Formula	Symmetry	Case	Theory	Remark	Highest phonon wavenumber at q = 0 (without LO–TO splitting) [1/cm]
In-Cu-Sn compound InCu2Sn4	R-3m	(11-20) biaxial strain, ε = +2%	r2SCAN meta-GGA	without LO-TO splitting	153
Al3BSb4	R3m	at a pressure of 1 GPa	MACE-MPA-0 (machine-learned potential)	without LO-TO splitting	460
Ca-Mg-In compound CaMg6In2	P4/mmm	-	HSE06 hybrid DFT	without LO-TO splitting	244
Pb2SnSiAs4	I-4	-	GGA-PBEsol	doubtful: it relaxed to a cell whose proportions differ from the given one's by over 8%; without LO-TO splitting	385